Calculated properties

formula; theory; remark; result
tetragonal MoSi2(001)/cubic MgAl2O4(110); r²SCAN+rVV10; this method failed a lab check: work of separation; work of separation 1.51 J/m²
orthorhombic SrSn(010)/tetragonal MgF2(100); r²SCAN+rVV10; this method failed a lab check: work of separation; work of separation 0.656 J/m²
cubic ZnAl2O4(110)/tetragonal Ba2CaWO6(112); r²SCAN+rVV10; -; "work of separation 1.60 J/m²; minimum distance across the interface d_min 1.93 angstrom; dipole-induced potential shift at the interface 1.69 eV"
P42/mnm IrO2(101) on I-42d CaGeN2(101); r²SCAN+rVV10; this method failed a lab check: work of separation; work of separation 2.13 J/m²
orthorhombic NiSi(011)/tetragonal GeO2(101), coincidence cell 2; r²SCAN+rVV10; this method failed a lab check: work of separation; work of separation 1.96 J/m²
cubic CuCl(110)/cubic La2Hf2O7(110); r²SCAN+rVV10; -; "work of separation 0.607 J/m²; minimum distance across the interface d_min 1.82 angstrom; dipole-induced potential shift at the interface 1.87 eV"
Fm-3m Ar(110) on Cmc21 K2S3(100), fit 4; r²SCAN+rVV10; -; "work of separation 0.111 J/m²; minimum distance across the interface d_min 3.67 angstrom; dipole-induced potential shift at the interface -0.212 eV"
orthorhombic SiS2(010)/orthorhombic AlInN2(100) [wurtzite (11-20)]; r²SCAN+rVV10; -; "work of separation 0.534 J/m²; minimum distance across the interface d_min 2.62 angstrom; dipole-induced potential shift at the interface -1.24 eV"
Fm-3m NbN(100) on P63/mmc NbSe2(0001); r²SCAN+rVV10; -; "work of separation 1.63 J/m²; minimum distance across the interface d_min 2.73 angstrom; contact potential difference Φ(NbN) − Φ(NbSe2) -2.60 eV"
Ta(110) on HfO2(101) (tetragonal zirconia structure); r²SCAN+rVV10; this method failed a lab check: a work of adhesion's change between two substrates; "work of separation 2.31 J/m²; Wad (capped at 2γ_metal) 2.31 J/m²; equilibrium contact angle 101 °"
cubic Li2S(110)/cubic GaP(110); r²SCAN+rVV10; -; "work of separation 1.31 J/m²; minimum distance across the interface d_min 2.43 angstrom; dipole-induced potential shift at the interface -1.47 eV"
cubic Si(111)/hexagonal ZnO(0001)A, coincidence cell 2; r²SCAN+rVV10; -; "work of separation 2.70 J/m²; minimum distance across the interface d_min 1.61 angstrom; dipole-induced potential shift at the interface -1.13 eV"
interface between Ir(111) and TiN(001); r²SCAN+rVV10; -; "work of separation 3.00 J/m²; Wad (capped at 2γ_metal) 3.00 J/m²; equilibrium contact angle 88.2 °; equilibrium interface separation deq 2.23 angstrom"
cubic Ca(111)/tetragonal CuAl2(101), coincidence cell 2; r²SCAN+rVV10; -; "work of separation 1.92 J/m²; minimum distance across the interface d_min 2.83 angstrom; contact potential difference Φ(Ca) − Φ(CuAl2) -1.57 eV"
ε-GaSe(0001)/orthorhombic Bi2O2S(110); r²SCAN+rVV10; -; "work of separation 0.272 J/m²; minimum distance across the interface d_min 3.46 angstrom; dipole-induced potential shift at the interface -0.0287 eV"
rock-salt KF(100)/cubic AgCl(100); r²SCAN+rVV10; -; "work of separation 0.498 J/m²; minimum distance across the interface d_min 2.64 angstrom; dipole-induced potential shift at the interface -2.33 eV"